When the gas-phase dissociative ionization e⁻ + Se(SiMe3)F → SeF⁺ + SiMe3 + 2 e⁻ is calculated with ωB97M-V//ωB97X-D3(BJ) (remark: not checked against measurements), the thermodynamic threshold (T = 0 K) is 13.19 eV.

When W at the Ge position in alpha-quartz GeO2 (No. 152) (dopant-favourable growth limit, (Δμ_W, Δμ_Ge) = (-1.38, 0) eV with respect to the elements) is calculated with r²SCAN with HSE06 band edges (remark: not checked against measurements), the energy of formation for net charge +2 with the electron chemical potential at the VBM is -5.26 eV, the energy of formation for net charge +1 with the electron chemical potential at the VBM is -1.92 eV, the energy of formation for net charge 0 with the electron chemical potential at the VBM is 2.91 eV and the ΔH_f (E_F = E_VBM + E_g/2) is 0.23 eV.

We ran r²SCAN on Al/Pt-terminated B20 PtAl(100) with a flat, clean surface (cut with its top layer 0.92 Å above the next (Al/Pt) layer, termination variant 1, primitive surface cell) (remark: not checked against measurements; leaves out conduction by topological surface states) and found that its proportion of electrons scattered into another band on reflection is 0.47.

When one impact of a neutral 25 eV Ar atom on clean (111) surface of copper (normal impact, aim point at in-plane distances of 0.71 and 1.90 Å from two outermost-layer Cu atoms, sample at 0 K, depths referenced to the topmost host atom, negative outward) is calculated with r²SCAN molecular dynamics (remark: one trajectory, not a mean), the kinetic energy of the projectile at t = 1.2 fs is 25.02 eV, the kinetic energy of the projectile at t = 7.1 fs is 24.98 eV, the kinetic energy of the projectile at t = 13 fs is 24.75 eV, the kinetic energy of the projectile at t = 19 fs is 23.55 eV, the kinetic energy of the projectile at t = 25.4 fs is 15.37 eV and the kinetic energy of the projectile at t = 28.6 fs is 7.57 eV.

We ran r²SCAN+rVV10 on a single Mo adatom on bare bixbyite In2O3(111) (reacted surface configurations included) (remark: this method missed its lab check; it reacts with the surface, and a lower structure may well be missing) and found that its −E_ads, relative to the free atom (positive for stable adsorption) is 4.24 eV.

We ran HSE06-D3(BJ) on r²SCAN+rVV10 geometries on one F atom on free-standing monolayer h-BN with a divacancy (remark: barely checked against measurements) and found that its E_b (most stable site, vs. free atom, positive when bound) is 6.62 eV, its energy relative to ½ F2 (at its deepest site) is -5.86 eV and its energy relative to an adatom on the pristine sheet (at its deepest site) is -5.54 eV.

We ran harmonic transition-state theory on optB88-vdW//rev-vdW-DF2 on SiHF(a) → SiH(a) + F(a) on the Si-terminated (110) face of Mo5Si3 (remark: the same calculation in rev-vdW-DF2 missed its lab check on barriers) and found that its log10 of the forward rate constant in s⁻¹ at 200 °C is 3.6, its log10 of the forward rate constant in s⁻¹ at 300 °C is 5.1, its log10 of the forward rate constant in s⁻¹ at 400 °C is 6.2 and its log10 of the site-normalized backward rate constant in s⁻¹ at unit coverages, 300 °C is 8.2.

When Cu at the Al position in NiAl (No. 221) is calculated with GGA-PBEsol (remark: not checked against measurements), the formation energy relative to the most stable Cu site in the extreme Ni-rich limit, where a native defect has zero formation energy is 0.00 eV, the formation energy relative to the most stable Cu site in the extreme Al-rich limit, where a native defect has zero formation energy is 1.24 eV and the ΔE_f relative to the most stable Cu site (midpoint chemical potentials) is 0.24 eV.

When RuO(C2H4)F3* on Ru(0001) is calculated with RPBE//rev-vdW-DF2 (remark: the same calculation in rev-vdW-DF2 missed its lab check), the formation energy w.r.t. Ru(s) + CH4(g) + HF(g) + H2O(g) + H2(g) is 3.61 eV.

When Σ3 [1-10] asymmetric tilt grain boundary with (55-7)/(-1-13) boundary planes in fcc Au is calculated with RPBE (remark: not checked against measurements; a lower structure may exist; may depend on the cell's size), the W_sep (work of separation) is 0.91 J/m2.

We ran r²SCAN+rVV10 on MoCl5 adsorbed on a full inhibitor layer of 2,2,6,6-tetramethyl-3,5-heptanedione (enol) (bound by Hthd + OH* → C11H19O2* + H2O; 1.4 per nm²), less one molecule per cell, on amorphous SiO2 with 4.1 OH/nm² (1.45 nm² supercell) (remark: not checked against measurements; one patch of a glass that a learned potential made; the slab has a lower form) and found that its molecular adsorption energy (negative if bound) is -1.27 eV.

When Ge–Si bond cleavage in Ge(OH)2F-SiH3 (a cluster model of SiGe) by HF in aqueous solution (extra explicit waters: 3, etchant: 1 M, mechanism: associative) is calculated with LC-ωPBE-D3(BJ)/SMD//B3LYP-D4 (remark: this method missed its lab check; the change with temperature is unreliable; ωB97M-V's barriers for Ge and SiGe are far above those from measured etch rates), the log10 of the pseudo-first-order Eyring rate constant per bond in s⁻¹ at 80 °C and 1 mol/L etchant is -17.6.

We ran ωB97M-V/C-PCM//B3LYP-D4 on the aqueous cleavage of the Ge-F bond of [GeF4-F]⁻ by OH⁻ (3 further explicit waters, etchant at 1 mol/L, associative path) (remark: this method missed its lab check; continuum solvation is poor at so high a charge) and found that its Gibbs free energy of activation ΔG‡ at 25 °C for the greatest climb from the reactants or any previously reached minimum is 65.4 kJ/mol and its log10 of the pseudo-first-order Eyring rate constant per bond in s⁻¹ at 25 °C and 1 mol/L etchant is 1.3.

We ran B3LYP-D4/C-PCM with 12 explicit outer waters on aqueous [Fe(C2H6NO)(H2O)4]²⁺ (octahedral, sextet, ligand bound by 1 alcohol O and 1 amine N; ligand, in any protonation state: ethanolamine) and found that its mean bond length from Fe to the ligand's alcohol O is 1.914 Å, its average bond distance between Fe and the amine N of the ligand is 2.162 Å, its average Fe–OH₂ bond length is 2.079 Å, its number of solute–H···OH₂ hydrogen bonds to the outer waters is 8 and its number of solute–outer water hydrogen bonds with the solute as acceptor is 3.

When the reaction O-H* + Mo(PhEt)2 → O-Mo(PhEt)(PhEt·H)* (Mo(PhEt)2 = bis(ethylbenzene)molybdenum) at a full inhibitor layer of aniline (bound by aniline + OH* → C6H6N* + H2O; 4.5 per nm²) on amorphous Al2O3 with 7.2 OH/nm² (1.11 nm² supercell) is calculated with rev-vdW-DF2//r²SCAN+rVV10 (remark: not checked against measurements; a structure isn't fully relaxed; a surface atom is drawn up, over an unknown barrier; crowded by its periodic images; from a constrained structure, not a true saddle; one patch of a glass that a learned potential made; the slab has a lower form), the activation barrier from the adsorbed state is 9.56 eV.

We ran r²SCAN on an In atom (bonded to 5 O; 3.66 Å from the defect) at an O vacancy holding one H (charge +1; as H on metal; the missing O was bonded to 2 In and 1 Ga; nearest metals Ga at 1.9 Å, In at 2.1 Å, In at 2.5 Å, Ga at 3.3 Å and In at 3.7 Å) in a-InGaZnO4 at a low density of 4.75 g/cm³ (remark: not checked against measurements; a learned potential made the glass; without the cell's charged background, about 0.2 eV higher per unit of positive charge; with the core hole its sign may differ) and found that its initial-state In 1s core-level shift (CLS) from the mean In binding energy in the defect-free film is -0.05 eV and its change in the atom's initial-state In 1s binding energy on introducing the defect is 0.15 eV.